DFT results

* film of C2/c Ba2ZnO3(001) on Fm-3m BaO(100): r2SCAN+rVV10 separation work 0.583 J m⁻², minimum distance across the interface d_min 2.58 Å, interface dipole barrier 0.489 eV
* V(110) coating on ζ-Fe2N-type V2C(111): r2SCAN+rVV10 ideal work of separation (W_sep) 5.02 J m⁻², min(W_sep, 2γ_metal) 5.02 J m⁻², contact angle 44.1 °, vertical distance across the interface 1.27 Å
* P21/c Co2Al9(101) on R-3m SmSI(0001): r2SCAN+rVV10 (remark: this method failed a lab check: work of separation) separation work 0.302 J m⁻²
* film of Fm-3m VN(100) on P4/mmm BaNb7O9(001), coincidence cell 2: r2SCAN+rVV10 separation work 1.02 J m⁻², minimum distance across the interface d_min 2.48 Å, contact potential 0.751 eV
* film of P6/mmm YSi2(10-10) on R-3m NaRhO2(10-14), coincidence cell 2: r2SCAN+rVV10 (remark: this method failed a lab check: work of separation) separation work 1.98 J m⁻²
* film of P63/m Nb3Te4(10-10) on F-43m InSb(110): r2SCAN+rVV10 (remark: this method failed a lab check: work of separation) separation work 0.774 J m⁻²
* film of P-62m Pt2Ge(10-10) on Im-3m W(110): r2SCAN+rVV10 separation work 4.76 J m⁻², minimum distance across the interface d_min 2.56 Å, contact potential 0.182 eV
* Pmmn CrSBr(001) on C2/c BiVO4(110): r2SCAN+rVV10 separation work 0.236 J m⁻², minimum distance across the interface d_min 2.91 Å, interface dipole barrier 0.0449 eV
* film of Im-3m Li(110) on P6/mmm FeSn(10-10), coincidence cell 2: r2SCAN+rVV10 separation work 1.81 J m⁻², minimum distance across the interface d_min 2.64 Å, contact potential -1.02 eV
* film of P63/mmc Pr(0001) on Fm-3m PrH2(111): r2SCAN+rVV10 separation work 1.38 J m⁻², minimum distance across the interface d_min 2.37 Å, contact potential 0.458 eV
* film of Fm-3m Pd(111) on P4/mmm TaRu(101), coincidence cell 2: r2SCAN+rVV10 separation work 4.86 J m⁻², minimum distance across the interface d_min 2.40 Å, contact potential 0.592 eV
* film of P63/mmc C(0001) on Fm-3m Co2MnSn(110), coincidence cell 2: r2SCAN+rVV10 separation work 0.426 J m⁻², minimum distance across the interface d_min 2.31 Å, contact potential -0.394 eV
* film of P6/mmm BaAg5(11-21) on I4/mmm NbGa3(112): r2SCAN+rVV10 separation work 1.93 J m⁻², minimum distance across the interface d_min 2.69 Å, contact potential -1.04 eV
* CuAu(101) on Al2SiO5(101) (andalusite structure): r2SCAN+rVV10 (remark: this method failed a lab check: a work of adhesion's change between two substrates) ideal work of separation (W_sep) 0.640 J m⁻², min(W_sep, 2γ_metal) 0.641 J m⁻², contact angle 123 °
* Im-3m K(110) on P63/mmc MoS2(0001): r2SCAN+rVV10 (remark: this method failed a lab check: work of separation) separation work 0.683 J m⁻²
* film of Pm-3m RuAl(100) on Fm-3m PbSe(100), coincidence cell 2: r2SCAN+rVV10 (remark: this method failed a lab check: work of separation) separation work 3.04 J m⁻²